Calculated properties

| Formula | Space group | System | Functional | Result |
|---|---|---|---|---|
| monoclinic Ga₂O₃ | - | Be_Ga-Ge_Ga associate, charge +1, spin 1/2, on the Ga site with 4 O at a mean 1.84 Å and the Ga site with 4 O at a mean 1.84 Å, about C1 symmetry, nucleus: Ga with 6 O at 1.91 to 2.09 Å, 2.09 Å from the atom with the most spin | HSE | ⁶⁹Ga quadrupole coupling constant -19.3 MHz; EFG asymmetry parameter η 0.80; net unpaired spin inside the atomic Voronoi polyhedron -0.007 electrons; atomic s spin population ρs (PAW sphere) -0.003 electrons; net p-electron spin within the atom's projector augmented-wave sphere -0.006 electrons; d-orbital spin population in the atom's PAW sphere -0.001 electrons |
| wurtzite GaN | P63mc | interstitial Au, charge +2, spin 1/2, about Cs symmetry, nucleus: Ga with 4 N at 1.94 to 1.96 Å, 3.24 Å from the atom with the most spin | DD-PBE0 on HSE06 geometries | ⁶⁹Ga quadrupole coupling constant 2.82 MHz; net unpaired spin inside the atomic Voronoi polyhedron -0.001 electrons |